LAK on r2SCAN geometries predicts that an O atom (bonded to 1 In, 1 Ga and 2 Zn; 3.70 Å from the defect) at an O vacancy (charge +2; the missing O was bonded to 1 Ga and 2 Zn; nearest metals Zn at 2.3 Å, Zn at 2.4 Å, Zn at 2.9 Å, Ga at 3.0 Å and Ga at 3.1 Å) in amorphous mixed oxide of indium, gallium and zinc in the atomic proportions 1:3:6 (remark: such values missed their lab check; a learned potential made the glass; includes a lasting rearrangement of the glass; the sign means little, as η is near 1) has a quadrupole coupling C_Q of ¹⁷O of 1.88 MHz.